First-principles data

| Formula | Case | Method | Remark | (+2/+1) charge transition level above the VBM of monoclinic HfO2 [eV] |
|---|---|---|---|---|
| O vacancy with added NH near the interface of monoclinic HfO2(001) on amorphous SiO2 | defect depth 0.2 Å from interface 1, host m-HfO2 | TASK | one site in one model; a metastable level in HSE06; involves a charge at which the stack's own anions bond to each other; the same calculation in HSE06 missed its lab check | 0.47 |